Computed values

[TPSS] Br2 H4 Mn1 O2 (space group C2/m) (remark: doubtful: it includes the strain energy of another functional's geometry): formation energy = -0.93 eV per atom
[PBE+D3(BJ)] Mg2 O5 Zn3 (space group Cm) (remark: doubtful: the cell isn't fully relaxed): hole mass (harmonic mean over directions) = 0.699 m_e
[DFT-PBE] Mo1 Si6 W2 (space group C222), (001)-oriented surface, 19.8 Å slab (remark: doubtful: it includes the strain energy of another functional's geometry): surface energy = 1.97 J/m²
[PET-MAD-S 1.6+D3(BJ) (machine-learned potential)] Br2 Cl3 Li5 (space group R-3m): shear modulus (Hill average) = 22.85 GPa, Young's modulus (Hill average) = 56.04 GPa, elastic constant C11 = 65.58 GPa, elastic constant C12 = 19.37 GPa, elastic constant C13 = 18.17 GPa, elastic constant C33 = 64.62 GPa
[PBE+D3(BJ)] In1 Sb1 Te3 (space group R3m), ultrathin sheet, number of layers: 1: cleavage energy = 0.46 J/m²
[HSE06@PBE] matlockite PbFCl (space group P4/nmm), (100) surface, 8.0 Å film: ionization energy = 7.31 eV
[rSCAN] HfO2 (space group P42/nmc), (100) surface, 10.7 Å film (remark: doubtful: it includes the strain energy of another functional's geometry): surface energy = 1.36 J/m²
[optB88-vdW] Sb2 Sn1 Te4 (space group R-3m), ultrathin sheet, 2L: cleavage energy = 0.38 J/m²
[DFT (r2SCAN)] alpha-Sr2VO4 (space group I4/mmm): magnetic moment = 0.14 μB per atom
[SevenNet-0 (machine-learned potential)] Hf1 Se1 Te1 (space group P3m1), ultrathin sheet, number of layers: 1 (remark: doubtful: it includes the strain energy of another functional's geometry): formation energy = -1.09 eV per atom
[DFT (LDA)] Ti2CN (space group P4/mmm), (110) surface, 4.2 Å film: density of states within about 0.2 eV of the Fermi level = 0.365 states/eV per atom
[DFT-PBEsol] Hf1 O1 S1 (space group P213), (001)-oriented surface, 11.3 Å slab: surface energy = 1.65 J/m²
[revPBE] Al5 Ga1 Se3 Te3, ultrathin sheet (remark: doubtful): ionization energy = 5.00 eV
[DFT-PBEsol] Ag2 Au1 Ti1 (space group P4/mmm), (110)-oriented surface, 7.1 Å slab: work function = 4.56 eV
[DFT-PBE] I2 Li4 Pb1 Se2 (space group P4/mmm), Te_I (8-fold site), sublattice concentration 1/8: lattice constant a = 4.711 Å, lattice constant c = 11.35 Å, mean distance from the doped site to its 8 nearest neighbours = 2.854 Å, change in volume per atom = -1.158 %
[PBE0] MgZnBr3Cl (space group P-1): calculated band gap = 5.51 eV
[DFT (r2SCAN)] RhTe2 (space group Pa-3), neutral Rh vacancy, 24-atom cell: density of states within about 0.4 eV of the Fermi level = 0.506 states/eV per atom
[SCAN] spinel CdAl2S4 (remark: doubtful: it includes the strain energy of another functional's geometry): formation energy = -1.16 eV per atom
[SCAN] Au1 Cu1 Sn2 (space group Pnnm), (001)-oriented surface, 6.5 Å slab (remark: doubtful: it includes the strain energy of another functional's geometry): surface energy = 0.88 J/m²
[DFT-PBEsol] As4 Ga3 In1 (space group Cm), (010)-oriented surface, 10.2 Å slab: mean distance to the nearest neighbour = 2.469 Å, distance between the film's outermost nuclei = 8.858 Å, shortest distance between two atoms = 2.416 Å
[MACE-MPA-0 (machine-learned potential)] C1 N2 Ti3 (space group Immm), (001)-oriented surface, 13.5 Å slab: surface energy = 2.74 J/m²
[EAM (force field)] Cu1 Mg2 (space group Fddd), (010)-oriented surface, 4.5 Å slab: surface energy = 0.65 J/m²
[DFT-PBE] C2 Si1 Ti1 (space group P3m1), Nb_Ti (site 1 of 2), sublattice concentration 1/8: lattice constant a = 3.213 Å, lattice constant c = 10.66 Å, mean distance from the doped site to its 4 nearest neighbours = 2.039 Å, change in volume per atom = 0.681 %
[DFT-PBEsol] Cd5 Se1 Te4 (space group Cm): lattice constant a = 7.868 Å, lattice constant b = 4.543 Å, lattice constant c = 18.70 Å
[DFT-PBEsol] Nb1 Ru2 Ti1 (space group Fm-3m), (110)-oriented surface, 8.7 Å slab (remark: doubtful): density of states within about 0.2 eV of the Fermi level = 0.717 states/eV per atom
[DFT-PBE] Al6 As2 P1 Sb3 (space group P3m1), Vac_Sb× (site 2 of 3), supercell of 48 atoms (remark: doubtful: the moment doesn't fit the electron count, so bands are partly filled on this k-mesh): net spin moment of the cell = 0.776 μB, largest spin moment on one atom = 0.041 μB
[DFT (r2SCAN)] Cd1 Sb2 Sn1 (space group R3m), Al_Sn, sublattice concentration 1/7: density of states within about 0.4 eV of the Fermi level = 0.195 states/eV per atom
[DFT-PBEsol] cubic BaSnO3 (space group Pm-3m), Ti_Sn, sublattice concentration 1/8: substitution energy = -4.56 eV
[TPSS] Al1 As3 Ga1 In4 P3 (space group Cm): formation energy = -0.26 eV per atom
[rev-vdW-DF2] Ge2 Sb1 Sc1 Te5 (space group P3m1), Sb_Ge× (site 2 of 2), supercell of 36 atoms: mean outward shift of the defect site's first shell of neighbours = 0.078 Å, largest shift of a host atom = 0.154 Å
[DFT-PBEsol] Al1 N4 Sc3 (space group I4/mmm), (100)-oriented surface, 11.0 Å slab: ionization energy = 3.67 eV
[DFT-PBEsol] Sn2Ge5Si (space group R3m), neutral Ge-on-Sn antisite (next to 4 Ge), 32-atom cell: density of states within about 0.4 eV of the Fermi level = 0.089 states/eV per atom